PET-MAD-S 1.6 (machine-learned potential) run on orthorhombic MoPt (No. 51), +1% strain along [001], no Poisson relaxation finished: lowest optical-branch frequency at the BZ center (negative for an imaginary mode) = 88.66 1/cm